* PtPdGeSi(010) (P21/m), d_slab = 7.2 Å: DFT (LDA) computed band-gap energy 0.00 eV
* orthorhombic iron ditelluride(001), d_slab = 7.7 Å: DFT (PBEsol) (remark: doubtful) workfunction 4.79 eV
* Pb5Sn2S4Se3 (C2), neutral Pb self-interstitial, periodic cell with 28 atoms: DFT (PBEsol) largest host-atom relaxation distance 0.982 angstrom
* ordered W0.5Mo0.5Te0.5S1.5, 2D sheet: DFT (PBE) nearest-neighbor distance averaged over all atoms 2.479 angstrom, thickness t measured between outermost atomic centres 3.501 angstrom, a 3.229 angstrom, lattice parameter b 5.976 angstrom, Te–neighbour distance averaged over the 3 closest atoms 2.851 angstrom, S–neighbour distance averaged over the 3 closest atoms 2.438 angstrom
* L21 Ni2MgSn(110), d_slab = 6.5 Å: DFT (PBEsol) workfunction 4.32 eV
* Ga2AlPAs2(11-20) (P3m1), d_slab = 5.9 Å: HSE06@PBE computed band-gap energy 0.91 eV
* Sr2Bi2O4BrCl (Amm2): DFT (PBE) volumetric mass density 5.945 g/cm³, nearest-neighbor distance averaged over all atoms 2.510 angstrom, a 5.705 angstrom, lattice parameter b 5.829 angstrom, c lattice constant 12.98 angstrom, Br–neighbour distance averaged over the 20 closest atoms 3.768 angstrom
* ordered ZnS0.75Te0.25(11-20) (P3m1), d_slab = 9.8 Å: DFT (r2SCAN) ionisation energy 5.50 eV
* BaAgO2 (Cmcm): DFT (PBE) a 3.906 angstrom, lattice parameter b 17.46 angstrom, c lattice constant 4.372 angstrom, volumetric mass density 6.175 g/cm³, nearest-neighbor distance averaged over all atoms 2.224 angstrom, shortest nearest-neighbor distance 2.096 angstrom
* BiSbSeSTe, 2D sheet: DFT (PBEsol) computed band-gap energy 0.97 eV
* Hf2Cd(001) (I4/mmm), d_slab = 6.9 Å: DFT (PBE) computed band-gap energy 0.00 eV
* Sc2Ge2S5 (P-3m1), 2D sheet, thickness 1 layer: hybrid DFT (HSE06) electron affinity χ 4.80 eV